[DFT-r2SCAN] PtPd8Sn2, (001) thin film, approximately 12 Å thick, indexed in the ordered unit cell, with Au on the outermost Pd sites: vacuum work function = 4.78 eV
[DFT (LDA)] Ni3CuSn3 (Cm), (010) surface, 6.1 Å film: vacuum work function = 4.66 eV
[BEEF-vdW] Sr2IrO3 (Immm), (100)-oriented surface, film 7.3 angstroms in thickness: vacuum work function = 2.89 eV
[DFT-r2SCAN] Zr5Ru (C2/m), (100)-oriented surface, film 15.4 angstroms in thickness: vacuum work function = 3.40 eV
[DFT-HSE06] TiPdNiSn (F-43m), (110)-oriented surface, film 4.4 angstroms in thickness: vacuum work function = 4.33 eV
[r²SCAN+SOC] BaAuGe (P-6m2), (11-20) surface, 4.4 Å film: vacuum work function = 3.27 eV
[mBEEF] Y2Pt6Si (R-3m), (0001)-oriented surface, film 17.3 angstroms in thickness: vacuum work function = 5.01 eV
[DFT-r2SCAN] Zr4NiCu (I422), (100) surface, 9.8 Å film: vacuum work function = 3.11 eV
[optB88-vdW] MgSc2Au4In, (11-20) thin film, roughly 12 Å in thickness, a {110} face of the cubic parent, outermost indium substituted with aluminum: vacuum work function = 4.28 eV
[GAM] LaZn2In (Pmma), (001) surface, 23.0 Å film: vacuum work function = 3.35 eV
[DFT-r2SCAN] MnGaB (Cmmm), (110)-oriented surface, film 11.1 angstroms in thickness: vacuum work function = 4.47 eV
[DFT-r2SCAN] Mo2CrRuN4 (P-3m1), (10-10)-oriented surface, film 9.7 angstroms in thickness (remark: doubtful): vacuum work function = 4.92 eV
[DFT-HSE06] ZrIrCoZn (F-43m), (110)-oriented surface, film 8.7 angstroms in thickness: vacuum work function = 4.18 eV
[HISS] RuAgCu2, (11-20) thin film, around 8 angstroms thick, outermost silver swapped out for platinum: vacuum work function = 4.71 eV
[DFT-r2SCAN] MnAg3S4 (I-42m), (100)-oriented surface, film 8.4 angstroms in thickness: vacuum work function = 5.84 eV
[HISS] Fe7Ni2, (0001) thin film, ~7 Å slab cut parallel to the {111} planes of the cubic parent structure (remark: doubtful): vacuum work function = 3.83 eV